{"compound": "tetragonal tungsten monoboride", "method": "r2SCAN + spin-orbit coupling + Boltzmann transport", "remark": "the same calculation in r2SCAN missed its lab check", "electron mean free path at 295 K, as ρλ over the phonon-limited resistivity (along a) [nm]": 6.63, "electron mean free path at 295 K, as ρλ over the phonon-limited resistivity (along c) [nm]": 7.15, "current-weighted electron mean free path at 295 K (along a) [nm]": 7.34, "current-weighted electron mean free path at 295 K (along c) [nm]": 7.65}